r2SCAN meta-GGA run on GeSiC2 (Ama2), (100) surface, 5.3 Å film finished: conduction band minimum below the vacuum level = 4.66 eV
HSE06 hybrid DFT run on MgB2C2 (Pnnm, #58), (001) slab, 8.3 Å thick film finished: conduction band minimum below the vacuum level = 3.30 eV
OFR2 run on CuInS2 (copper indium sulfide) (Pna21, #33), (010) slab, 11.6 Å thick film finished: conduction band minimum below the vacuum level = 4.30 eV [experiment: CuInS2 (chalcopyrite, I-42d): electron affinity 4.04 eV]
r2SCAN meta-GGA run on Ca2NbN3 (C2/c, #15), (110) slab, 10.8 Å thick film finished: conduction band minimum below the vacuum level = 1.09 eV
TM run on ThNiPb (F-43m, #216), (110) slab, 13.9 Å thick film finished: conduction band minimum below the vacuum level = 3.45 eV
r2SCAN meta-GGA run on Gd2Ge2O7 (gadolinium pyrogermanate) (C2/m, #12), (110) slab, 5.5 Å thick film finished: conduction band minimum below the vacuum level = 2.82 eV
HSE06 hybrid DFT run on MgCdTe2 (Pmc21, #26), (110) slab, 11.9 Å thick film finished: conduction band minimum below the vacuum level = 3.46 eV
DFT (PBEsol) run on K2BeO2 (P21/c), (010) surface, 8.6 Å film finished: conduction band minimum below the vacuum level = 1.43 eV
r²SCAN+D4 run on Al2S2Se (C2/m, #12), 2D sheet, 4 monolayers finished: conduction band minimum below the vacuum level = 3.55 eV
DFT (PBEsol) run on Ga4AlAs5 (Cm, #8), (010) slab, 4.0 Å thick film finished: conduction band minimum below the vacuum level = 3.74 eV
HISS run on LaBrI2, 2D sheet finished: conduction band minimum below the vacuum level = 3.32 eV
DFT (PBEsol) run on Rb2PBr5 (I4mm, #107), (100) slab, 19.3 Å thick film finished: conduction band minimum below the vacuum level = 3.55 eV
DFT (PBEsol) run on ScCuOS (P4/nmm, #129), (101) slab, 13.2 Å thick film finished: conduction band minimum below the vacuum level = 3.27 eV
r2SCAN meta-GGA run on MgHgSe2 (Cm, #8), (010) slab, 8.6 Å thick film finished: conduction band minimum below the vacuum level = 4.28 eV
HSEsol run on In3GaPAs3 (Cm, #8), (010) slab, 10.5 Å thick film finished: conduction band minimum below the vacuum level = 3.96 eV
mTASK run on BaHfP2 (R-3m), (11-20) surface, 9.7 Å film finished: conduction band minimum below the vacuum level = 2.38 eV
HSE12s run on Zn3S2Se (Cmc21), (110) surface, 7.6 Å film finished: conduction band minimum below the vacuum level = 3.17 eV
HISS run on BiSb3Te6 (P21/m), (010) surface, 6.4 Å film finished: conduction band minimum below the vacuum level = 4.21 eV
r2SCAN meta-GGA run on ZrTiNi2Ge2 (R3m, #160), (11-20) slab, 4.0 Å thick film finished: conduction band minimum below the vacuum level = 3.76 eV
HSE06@PBE run on LaLuO3 (lanthanum lutetium oxide) (P3m1, #156), (11-20) slab, 7.5 Å thick film finished: conduction band minimum below the vacuum level = 1.14 eV
DFT (PBEsol) run on ZrNbO4 (I41md), (110) surface, 9.6 Å film finished: conduction band minimum below the vacuum level = 4.01 eV
SCAN+rVV10 run on Be3N2 (P63/mmc), (10-10) surface, 7.4 Å film finished: conduction band minimum below the vacuum level = 2.07 eV
WC run on AgSbS2 (P4mm), (100) surface, 5.5 Å film finished: conduction band minimum below the vacuum level = 4.20 eV
HSE06 hybrid DFT run on Sr2HgGe (Fm-3m, #225), (110) slab, 10.9 Å thick film finished: conduction band minimum below the vacuum level = 2.68 eV
HSE12+SOC run on CuHg2BS4 (I-4, #82), (100) slab, 13.6 Å thick film finished: conduction band minimum below the vacuum level = 4.96 eV
DFT-LDA run on HgP2 (Pna21, #33), (100) slab, 4.9 Å thick film finished: conduction band minimum below the vacuum level = 3.30 eV
HSE06 hybrid DFT run on BeHg2Te3 (Cmc21), (100) surface, 6.5 Å film finished: conduction band minimum below the vacuum level = 3.54 eV
vdW-DF2 run on Sn2GeSi (P21/m, #11), (010) slab, 8.6-Å-thick slab passivated with hydrogen finished: conduction band minimum below the vacuum level = 4.07 eV
DFT-LDA run on Ca3Ga2O6 (I4/mmm), (101) surface, 3.7 Å film finished: conduction band minimum below the vacuum level = 3.65 eV
DFT-LDA run on MgZnO2 (Pmmn), (100) surface, 7.5 Å film finished: conduction band minimum below the vacuum level = 4.02 eV
r²SCAN+SOC run on TiSnS3Se (Imm2, #44), (110) slab, 10.1 Å thick film finished: conduction band minimum below the vacuum level = 5.14 eV
HSE06 hybrid DFT run on Ba2MgF6 (I4/mmm, #139), (100) slab, 6.0 Å thick film finished: conduction band minimum below the vacuum level = 1.35 eV